According to B3LYP-D4/C-PCM, the second intermediate in the aqueous cleavage of the Si-C bond of SiF3-CH=CH2 (a cluster model of a low-k film, as made or after a plasma) by OH⁻ (3 further explicit waters, etchant at 1 mol/L, associative path; at this point: adduct) has a Si-C distance (bond to the leaving group) of 1.908 Å.
According to ωB97X-D3(BJ), the reactant complex of the gas-phase reaction HfCp2Cl2 + cyclo[OSiH2OSiH2] → Hf(OSiH2OSiH2(cyclo[CHCHCHCHCH]))CpCl2 (singlet; second reactant: a molecular model of a siloxane ring of two Si; surface modeled: silica) has a Si-C distance (bond that the reaction forms) of 4.16 Å and a Si-C Mayer bond order (bond that the reaction forms) of 0.00.
At the B3LYP-D4/C-PCM level, the second intermediate in the aqueous cleavage of the Si-C bond of SiF3-CH2NH2 (a cluster model of a low-k film, as made or after a plasma) by OH⁻ (3 further explicit waters, etchant at 1 mol/L, associative path; at this point: adduct) shows a Si-C distance (bond to the leaving group) of 1.953 Å.
According to B3LYP-D4/C-PCM, the second transition state in the aqueous cleavage of the Si-C bond of SiF3-CH2NH2 (a cluster model of a low-k film, as made or after a plasma) by HF2⁻ (3 further explicit waters, etchant at 1 mol/L, associative path; at this point: Si-F forms) has a Si-C distance (bond to the leaving group) of 1.908 Å, a magnitude of the imaginary frequency of 73 cm-1, a Si-F distance (forming bond) of 2.862 Å and an angle between the forming bond and the bond to the leaving group of 76 degrees.